DFT results

- K2 Ni3 O4 (R-3m, #166): r2SCAN+rVV10 ΔEf -1.28 eV/atom
- half-Heusler ThNiSn: PBE magnetic moment per atom 0.00 Bohr magnetons per atom
- Be1 Li3 Mn2 P3 (Cm, #8): r2SCAN magnetic moment per atom 0.00 Bohr magnetons per atom
- Cs4Ni2Ti2O9 (C2), transition: Néel: r2SCAN+U fit to orders, mean field mean-field T_N from exchange constants fitted to magnetic orderings 1040 K